At the r2SCAN meta-GGA level, the V3B2/AlGaAs2(001) interface shows an interface energy of 1.21 J/m².

At the r2SCAN meta-GGA level, PtIn2 on AlGaN2(000-1) shows an interface energy of 2.02 J/m².

At the r2SCAN meta-GGA level, the osmium dioxide/gallium nitride (0001) interface shows an interface energy of -1.48 J/m².

According to r2SCAN meta-GGA, the thulium/gallium arsenide (100) interface has an interface energy of -3.65 J/m².

According to r2SCAN meta-GGA, the RhSn2/6H-SiC(0001) interface has an interface energy of 1.41 J/m².

According to r2SCAN meta-GGA, the YCu2/gallium antimonide (110) interface has an interface energy of -0.56 J/m².

At the r2SCAN meta-GGA level, the LaRu2/In2AsP(110) interface shows an interface energy of -1.12 J/m².

At the r2SCAN meta-GGA level, the gadolinium diboride/SiGe(100) interface shows an interface energy of 0.70 J/m².